Calculated properties

bare Au(100) following fluorine adsorption, 23.8 × 10¹⁴ cm⁻² F added, removal of one surface atom as AuF3(g), 1.34 nm² surface cell by rev-vdW-DF2//r2SCAN+rVV10 (remark: not checked against measurements; a rebuilt layer, which a real surface needn't reach; an upper bound) -> energy required for removal at the least strongly held site found, any ligands being taken from the surface 2.25 eV
Cl-capped Ge(100)-(2×1) dimer surface, one Cl per dimer atom, after F substitution of 3.1 Cl per square nanometre, removal of one surface atom as GeF(g), 1.28 nm² surface cell by HSE06//r2SCAN+rVV10 (remark: not checked against measurements; an upper bound) -> energy required for removal at the least strongly held site found, any ligands being taken from the surface 4.32 eV
4H-SiC(000-1) surface with every top C atom bearing one H, once 24.4 O/nm² have been adsorbed, removal of one surface atom as CO2(g), 0.98 nm² surface cell by HSE06//r2SCAN+rVV10 (remark: not checked against measurements; a rebuilt layer, which a real surface needn't reach; an upper bound; on the hexagonally stacked one of this polytype's two terraces) -> energy required for removal at the least strongly held site found, any ligands being taken from the surface 5.06 eV
diamond(100)-2×1 with two H per dimer (one per atom) and an adsorbed HCl coverage of 3.0 nm⁻², removal of one surface atom as CH2(g), 1.01 nm² surface cell by r2SCAN+rVV10 (remark: not checked against measurements; a rebuilt layer, which a real surface needn't reach; an upper bound) -> energy required for removal at the least strongly held site found, any ligands being taken from the surface 5.94 eV
bare Rh(100) following iodine adsorption, 3.5 × 10¹⁴ cm⁻² I added, removal of one surface atom as Rh(g), 1.15 nm² surface cell by rev-vdW-DF2//r2SCAN+rVV10 (remark: not checked against measurements; an upper bound; r2SCAN+rVV10's magnetism here may be an artefact) -> energy required for removal at the least strongly held site found, any ligands being taken from the surface 6.74 eV
Si0.5Ge0.5(100)-(2×1):Cl surface (one Cl on each dimer atom) with 13.1 O per nm² then adsorbed, removal of one surface atom as GeCl2(g), 1.23 nm² surface cell by RPBE//r2SCAN+rVV10 (remark: not checked against measurements; a rebuilt layer, which a real surface needn't reach; an upper bound; one random arrangement of the alloy) -> energy required for removal at the least strongly held site found, any ligands being taken from the surface 0.70 eV
initially bare GaN(10-10) surface at HBr coverage of 6.1 nm⁻², removal of one surface atom as NH3(g), 0.99 nm² surface cell by RPBE//r2SCAN+rVV10 (remark: not checked against measurements; an upper bound) -> energy required for removal at the least strongly held site found, any ligands being taken from the surface 2.86 eV
H-passivated Si(110) (one H per top Si atom) in which 9.6 H/nm² have been swapped for I, removal of one surface atom as SiI2(g), 1.25 nm² surface cell by r2SCAN+rVV10 (remark: not checked against measurements; a rebuilt layer, which a real surface needn't reach; an upper bound) -> energy required for removal at the least strongly held site found, any ligands being taken from the surface 3.15 eV